According to LDA, an isolated sheet of ordered PbSe₀.₇₅Te₀.₂₅ has a computed bandgap of 1.02 eV.
According to HSE06, Pb2Ca2Sb2Se (I4/mmm) has a computed bandgap of 0.55 eV.
According to WC, InCuO (P21/m) has a computed bandgap of 0.00 eV.
According to PBEsol, VMn₂Ge (P4/mmm) (under biaxial strain of +1.2% in the (100) plane) has a computed bandgap of 0.00 eV.
According to WC, Mg3Cd2Zn3O8 (Cm) (at 6 GPa) has a computed bandgap of 0.62 eV.
In the lab, PtSn (P63/mmc) shows a band gap of 0 eV (B8_1, a metal, no gap). According to HISS+SOC, NiAs-type PtSn (P63/mmc) has a computed bandgap of 0.00 eV.
According to r2SCAN+rVV10, WAsBi (I4/mmm) has a computed bandgap of 0.00 eV.
At the HSE06 level, MnGeO2 (Cmc21) shows a computed bandgap of 2.49 eV.
According to PBEsol, FeCuGa2 (P4/mmm) has a computed bandgap of 0.00 eV.
According to PBEsol, PdNiGe2 (P4mm) (on the lattice of PdNiSi2) has a computed bandgap of 0.00 eV.
According to HSE06, MnGe₄S₅ (I4) (ferromagnetic (110) planes stacked antiferromagnetically) has a computed bandgap of 0.97 eV.
According to OFR2, MoAl5 (P321) has a computed bandgap of 0.00 eV.
As measured, NbIr (phase not stated) has a band gap of 0 eV (a metal, no gap). According to HSE06, NbIr (Pnma) has a computed bandgap of 0.00 eV.
At the r2SCAN+D3(BJ) level, CuSnZn₂O₄ (Imm2) (external pressure of 2 GPa) shows a computed bandgap of 0.00 eV.
At the PBEsol+SOC level, PdNi2Zn (P4/mmm) (on the lattice of PdNi2Al) shows a computed bandgap of 0.00 eV.
At the HSE06 level, SrAg₂SnS₃Se (P1) (uniaxial strain ∥ [010]: -1.5%) shows a computed bandgap of 1.09 eV.
At the TASK level, Ba₂Ag₂HfSe₄S (Cm) shows a computed bandgap of 0.93 eV.
According to r2SCAN+D3(BJ), Au2GeSe3 (Cmc21) has a computed bandgap of 0.98 eV.
According to HSE06, CoNiAl₁₂ (P1̄) has a computed bandgap of 0.00 eV.
According to PBEsol, TaCrW (P4̄m2) has a computed bandgap of 0.00 eV.
According to HSE06, C₉Fe₃O₉Te₂ (P1̄) (external pressure of 1 GPa) has a computed bandgap of 2.52 eV.
According to HSE06, Pb5S2SeTe2 (I4mm) (at 2 GPa) has a computed bandgap of 0.64 eV.
According to PBEsol, KCdCO₃H (P6̄m2) has a computed bandgap of 1.31 eV.
At the HSE06 level, Mg₂SnSiN₄ (I4̄) shows a computed bandgap of 3.50 eV.